crystal, space group, case, functional, Einstein frequency along the stiffest axis (all other atoms fixed) [1/cm], second-highest vibrational wavenumber from the single-atom partial Hessian (all other atoms frozen) [1/cm], Einstein wavenumber along the softest principal axis (all other atoms fixed) [1/cm]
wurtzite GaN, P63mc, "Ge on Ga's site next to interstitial N, charge 0, Cs symmetry, atom: the defect's N, with 1 N and 2 Ga as neighbours", r2SCAN, 816, 813, 348